crystal & system & theory & remark & result \\
\hline
hydroxyl-terminated α-Al2O3(0001) at a bridging OH coverage of 15.3 nm⁻² & C atom (in C2H5Al; bonded to 3 H and C) of the adsorbed product of the step O-H* + O-AlEt2* → (O)2AlEt* + C2H6 (earlier: AlEt3 monomer binds at O-H and loses Et as C2H6), 0.73 nm⁻² coverage & HSE06 ΔSCF on r2SCAN+rVV10 geometries & not checked against measurements; the product may have lower forms & core-level C 1s binding-energy shift (relative to C bonded to 3 H and C in gaseous AlEt3) -1.06 eV \\
TiN(111), with a full layer of O in the places of the next N, and H on one O in three & C atom (in C4H12N, which has no bond to the surface; bonded to 3 H and C) of reacted BuNH2 (turned into C4H12N (with H from the slab, with no bond to the surface)), coverage 1.08 per nm² & PBEsol ΔSCF on r2SCAN+rVV10 geometries & not checked against measurements; an idealized termination; other products may be lower; the hole is probably overscreened in this small cell; a charge-transfer final state, so the main line may lie higher & core-level C 1s binding-energy shift (relative to C bonded to 3 H and C in gaseous BuNH2, after adding the adsorbate-free surface's work function) -0.87 eV \\
α-cristobalite SiO2(101) with 4.9 single silanols per nm² & C atom (in a molecule with no bond to the surface; bonded to H and 2 C; one of 5 alike) of intact adsorbed PhSH, coverage 0.61 per nm² & HSE06 ΔSCF on r2SCAN+rVV10 geometries & not checked against measurements & core-level C 1s binding-energy shift (relative to C bonded to H and 2 C in gaseous PhSH, 1.39 and 1.40 Å from its heavy neighbours) -0.11 eV \\
(0001)-oriented wurtzite-phase ZnO, surface-hydroxylated to 5.6 bridging OH groups/nm² & C atom (in C4H10Ga; bonded to 2 H, C and Ga; one of 2 alike) of the adsorbed product of the step O-H* + GaEt3 → O-GaEt2* + C2H6, 0.92 nm⁻² coverage & PBEsol ΔSCF on r2SCAN+rVV10 geometries & not checked against measurements; the slab has an unscreened polarization field; the product may have lower forms & core-level C 1s binding-energy shift (relative to C bonded to 2 H, C and Ga in gaseous GaEt3) -2.45 eV \\
hydroxylated monoclinic HfO2(-111) surface (2.3 terminal OH/nm², 2.3 bridging OH/nm²) & C atom (in C5H5Ru; bonded to H, 2 C and Ru; one of 5 alike) of the adsorbed product of the step O-H* + RuCp2 → O-Ru(C5H5)* + CpH, 0.76 nm⁻² coverage & HSE06 ΔSCF on r2SCAN+rVV10 geometries & not checked against measurements; the product may have lower forms & core-level C 1s binding-energy shift (relative to C bonded to H, 2 C and Ru in gaseous RuCp2) -0.06 eV \\
adsorbate-free Ir(111) & C atom (bonded to O and Co, and to 3 Ir of the surface) of intact adsorbed CoCp(CO)2, 0.98 nm⁻² coverage & PBEsol ΔSCF on r2SCAN+rVV10 geometries & not checked against measurements; partly dissociated, with a bond stretched by over 18%; at best metastable, as a reacted form is lower & core-level C 1s binding-energy shift (relative to C bonded to O and Co in gaseous CoCp(CO)2, after adding the adsorbate-free surface's work function) -1.91 eV \\
bare Si(100) p(2×2) surface with tilted dimers & C atom (bonded to 3 H and N; one of 6 alike) of intact adsorbed SiH(NMe2)3, 0.85 nm⁻² coverage & r2SCAN ΔSCF on r2SCAN+rVV10 geometries & not checked against measurements; at best metastable, as a reacted form is lower & core-level C 1s binding-energy shift (relative to C bonded to 3 H and N in gaseous SiH(NMe2)3) 1.54 eV; initial-state part of the C 1s shift (relative to C bonded to 3 H and N in gaseous SiH(NMe2)3) 2.65 eV; final-state (screening) part of the C 1s shift (relative to C bonded to 3 H and N in gaseous SiH(NMe2)3) -1.11 eV \\
adsorbate-free Mo(110) & C atom (bonded to 3 H and C) of intact adsorbed EtOH, 0.89 nm⁻² coverage & r2SCAN ΔSCF on r2SCAN+rVV10 geometries & not checked against measurements & core-level C 1s binding-energy shift (relative to C bonded to 3 H and C in gaseous EtOH, after adding the adsorbate-free surface's work function) -0.45 eV; initial-state part of the C 1s shift (relative to C bonded to 3 H and C in gaseous EtOH, after adding the adsorbate-free surface's work function) 1.56 eV; final-state (screening) part of the C 1s shift (relative to C bonded to 3 H and C in gaseous EtOH, after adding the adsorbate-free surface's work function) -2.01 eV \\
(2×2)-O/Ru(0001) (0.25 ML, hcp hollow) & C atom (in C5H5; bonded to H and 2 C, and to Ru of the surface; C-C 1.43 to 1.47 Å, C-surface Ru 2.24 Å; one of 3 alike) of the adsorbed product of the step RuCp2 → Ru(C5H5)* + C5H5*, 0.99 nm⁻² coverage & r2SCAN ΔSCF on r2SCAN+rVV10 geometries & not checked against measurements; the product may have lower forms & core-level C 1s binding-energy shift (relative to C bonded to H, 2 C and Ru in gaseous RuCp2, after adding the adsorbate-free surface's work function) -0.89 eV; initial-state part of the C 1s shift (relative to C bonded to H, 2 C and Ru in gaseous RuCp2, after adding the adsorbate-free surface's work function) 1.59 eV; final-state (screening) part of the C 1s shift (relative to C bonded to H, 2 C and Ru in gaseous RuCp2, after adding the adsorbate-free surface's work function) -2.48 eV \\
nitrided SiO2 film on a 4H-SiC(11-20) substrate & C atom (bonded to 3 Si at 1.78 to 1.79 Å; 0.0 Å from the defect's centre; 0.7 Å into the 4H-SiC from the interface) at a C dangling bond (backed by three Si) (charge -1; 0.7 Å into the 4H-SiC from the interface) in a stack & HSE06 ΔSCF & atoms' shifts narrowly missed their lab check; one small model of the interface & core-level C 1s binding-energy shift (relative to the same atom without the defect) -2.51 eV \\
InGaZnO4 (amorphous, 6.9 surface OH per nm²) & C atom (in C6H18N3Si; bonded to 3 H and N; one of 6 alike) of reacted SiH(NMe2)3 (split into C6H18N3Si (on O) and H (on Ga)), 0.86 nm⁻² coverage & HSE06 ΔSCF on r2SCAN+rVV10 geometries & not checked against measurements; one small patch, and a learned potential made the glass; the surface is metastable, as it has a lower form; other products may be lower & core-level C 1s binding-energy shift (relative to C bonded to 3 H and N in gaseous SiH(NMe2)3) -0.33 eV \\
adsorbate-free Cu(111) & C atom (bonded to H and 2 C; one of 2 alike) of intact adsorbed thiophene, 1.14 nm⁻² coverage & PBEsol ΔSCF on r2SCAN+rVV10 geometries & not checked against measurements & core-level C 1s binding-energy shift (relative to C bonded to H and 2 C in gaseous thiophene, after adding the adsorbate-free surface's work function) -0.95 eV \\
adsorbate-free W(110) & C atom (in C8H23HfN4; bonded to 2 H and N, and to 3 W of the surface) of reacted Hf(NMe2)4 (split into C8H23HfN4 (on W) and H (on W)), 0.88 nm⁻² coverage & PBEsol ΔSCF on r2SCAN+rVV10 geometries & not checked against measurements; other products may be lower & core-level C 1s binding-energy shift (relative to C bonded to 3 H and N in gaseous Hf(NMe2)4, after adding the adsorbate-free surface's work function) -0.36 eV \\
Si0.5Ge0.5(100)-(2×1):H with one H per dimer atom & C atom (in CF2; bonded to 2 F, and to Si and Ge of the surface) of reacted CF2 (inserted into a surface Ge-Si bond), 0.82 nm⁻² coverage & PBEsol ΔSCF on r2SCAN+rVV10 geometries & not checked against measurements; one random arrangement of the alloy; other products may be lower & core-level C 1s binding-energy shift (relative to C bonded to 2 F in gaseous CF2) -5.95 eV \\
bare RuAl(110) surface & C atom (bonded to H, C and N, and to Ru of the surface; one of 2 alike) of intact adsorbed pyrrole, 1.00 nm⁻² coverage & PBEsol ΔSCF on r2SCAN+rVV10 geometries & not checked against measurements & core-level C 1s binding-energy shift (relative to C bonded to H, N and C in gaseous pyrrole, after adding the adsorbate-free surface's work function) -1.00 eV \\
adsorbate-free Co(0001) & C atom (bonded to O and Mo, and to 2 Co of the surface) of intact adsorbed Mo(CO)6, 1.19 nm⁻² coverage & PBEsol ΔSCF on r2SCAN+rVV10 geometries & not checked against measurements; at best metastable, as a reacted form is lower & core-level C 1s binding-energy shift (relative to C bonded to O and Mo in gaseous hexacarbonylmolybdenum, after adding the adsorbate-free surface's work function) -2.51 eV \\